Calculated properties

CuGa3As2Te2 in P-4m2, interstitial Zn by r2SCAN+rVV10, against HSE06's band edges -> deepest defect level measured from the nearest band edge 0.26 eV